Computed values

## ZrTaV₄ intermetallic [F4̄3m, #216], m/n superlattice, m = 1, n = 1
DFT-PBEsol results
transverse speed of sound in a polycrystal: 1.383 km/s
elastic Debye temperature: 189.4 K

## calcium lead copper oxide CaPbCu₄O₆ [Pmm2, #25], m/n superlattice, m = 1, n = 1
DFT-PBEsol results
transverse speed of sound in a polycrystal: 1.952 km/s
elastic Debye temperature: 277.9 K

## LaBrClI [Pm, #6], m/n superlattice, m = 1, n = 1
DFT-PBEsol results
transverse speed of sound in a polycrystal: 1.768 km/s
elastic Debye temperature: 187.1 K

## TiWCoAg intermetallic [Pm, #6]
DFT-r2SCAN results
transverse speed of sound in a polycrystal: 2.326 km/s
elastic Debye temperature: 315.9 K

## ZnSiO₃ [R3c, #161]
DFT-PBEsol results
transverse speed of sound in a polycrystal: 5.116 km/s
elastic Debye temperature: 831.0 K

## MgSiAsP [I212121], 1 + 1 superlattice
DFT-PBEsol results
transverse speed of sound in a polycrystal: 3.136 km/s
elastic Debye temperature: 372.9 K

## Al2S2Te [I41md]
DFT-PBEsol results
transverse speed of sound in a polycrystal: 2.474 km/s
elastic Debye temperature: 279.0 K

## Sr₂Fe₂BiAsN [Cm, #8], m/n superlattice, m = 1, n = 1
DFT-r2SCAN results
remark: not the ground state; doubtful
transverse speed of sound in a polycrystal: 2.208 km/s
elastic Debye temperature: 267.8 K

## Ta₂Ti₂WRu₃ intermetallic [P4mm, #99], m/n superlattice, m = 2, n = 2
DFT-PBEsol results
transverse speed of sound in a polycrystal: 2.668 km/s
elastic Debye temperature: 359.9 K

## MnCo₂Sn intermetallic [P4/mmm, #123]
DFT-PBEsol results
transverse speed of sound in a polycrystal: 3.047 km/s
elastic Debye temperature: 431.7 K

## Co₄Ag₂AlSn intermetallic [P4/mmm, #123], m/n superlattice, m = 1, n = 1
DFT (LDA) results
remark: doubtful
transverse speed of sound in a polycrystal: 2.190 km/s
elastic Debye temperature: 315.1 K

## V3Mo3Sn2 [R32], 1 + 1 superlattice
DFT-PBEsol results
transverse speed of sound in a polycrystal: 3.286 km/s
elastic Debye temperature: 439.1 K

## HfTiCr4 [F-43m], 1 + 1 superlattice
DFT-PBEsol results
transverse speed of sound in a polycrystal: 2.881 km/s
elastic Debye temperature: 403.0 K

## Zr₂CuAsP [P3m1, #156], m/n superlattice, m = 2, n = 2
DFT-PBEsol results
transverse speed of sound in a polycrystal: 2.828 km/s
elastic Debye temperature: 368.5 K

## osmium ruthenium nitride OsRuN₄ [P2/m, #10], m/n superlattice, m = 1, n = 1
DFT-HSE06 results
transverse speed of sound in a polycrystal: 4.667 km/s
elastic Debye temperature: 745.0 K

## Cs₂AuCuTeSe [Cm, #8], m/n superlattice, m = 1, n = 1
DFT-PBEsol results
transverse speed of sound in a polycrystal: 1.017 km/s
elastic Debye temperature: 99.84 K

## ordered Mo₀.₅W₀.₅Al₅ [P312, #149], m/n superlattice, m = 1, n = 1
DFT-HSE06 results
transverse speed of sound in a polycrystal: 4.659 km/s
elastic Debye temperature: 617.4 K